Calculated properties

Sc4GeTe3 (space group Cmmm, #65), chemically ordered, Cmmm | PBEsol | N(E) within ~0.4 eV of EF 0.477 states/eV per atom
TaW5Mo4 (space group P4/mmm) | r²SCAN (remark: doubtful: two programs disagree under PBEsol) | real part of the complex refractive index at 589 nm 3.619 | k at 589 nm 3.568 | k at 193 nm 3.403
C6H2B2Cl2O4 (space group P-1, #2), under 4 GPa pressure | LDA (remark: doubtful) | direction-averaged hole mass mh (harmonic mean) 1.104 mₑ
C14H8S2 (space group P21/c, #14) | LDA | average electron effective mass 2.17 mₑ
Ag2Li7 (space group P-31m, #162) | BEEF-vdW | N(E) within ~0.2 eV of EF 0.378 states/eV per atom
BeAs2 (space group C2/c, #15) | r²SCAN | average electron effective mass 0.23 mₑ
HgSiSe (space group P21/m) | r²SCAN (remark: doubtful) | real part of the complex refractive index at 589 nm 3.123 | k at 589 nm 4.071
Ba2SrAg3In9 (space group Fmm2) | PBEsol | calculated electronic band gap 0.00 eV